According to r2SCAN, an O atom (bonded to 2 In and 1 Ga; 3.56 Å from the defect) at interstitial H (charge -1; as H on metal; nearest metals In at 1.7 Å, Zn at 2.8 Å, Ga at 3.6 Å and Ga at 3.8 Å) in low-density non-crystalline InGaZnO4 (mass density 4.75 g/cm³) (remark: not checked against measurements; a learned potential made the glass; usually not the lowest form at this charge; without the cell's charged background, about 0.2 eV higher per unit of positive charge; with the core hole its sign may differ) has an initial-state O 1s binding-energy shift (relative to its element's mean in the defect-free film) of 0.09 eV and an initial-state O 1s binding-energy shift (relative to the same atom without the defect) of -0.10 eV.